* AlN$_7$Sc$_6$ in C2/m, monoclinic, (001)-oriented surface, 13.8 Å film: DFT (r2SCAN) IP 3.77 eV
* MoTa$_3$ in P$\bar{1}$, triclinic: AM05 near-Fermi-level density of states (DOS, window half-width ≈ 0.4 eV) 1.035 states/eV per atom
* ordered Mg$_{0.5}$Zn$_{0.5}$Ag in Fm$\bar{3}$m, cubic, (110)-oriented surface, 6.8 Å film: r2SCAN+SOC E$_{vac}$ − E$_F$ 4.25 eV
* dizirconium silicide in I4/mcm, tetragonal, sodium dopant on a silicon site (Na$_{Si}$), 25% Na: DFT (r2SCAN) near-Fermi-level density of states (DOS, window half-width ≈ 0.4 eV) 0.655 states/eV per atom
* CuHfPd in P4/mmm, tetragonal: optPBE-vdW calculated band-gap energy 0.00 eV
* Ag$_2$Cu$_5$ in R$\bar{3}$m, rhombohedral, (11$\bar{2}$0)-oriented surface, 6.7 Å film: r2SCAN+D3(BJ)-ATM E$_{vac}$ − E$_F$ 4.27 eV
* CaLa2ZrO6 in R-3, (11-20) surface, 11.9 Å film: DFT-LDA (remark: doubtful: it includes the strain energy of another functional's geometry) specific surface energy 1.14 J/m2
* Co1 Mo1 O6 Te1, free-standing 2D crystal: hybrid DFT (HSE06) electron affinity (EA) 4.49 eV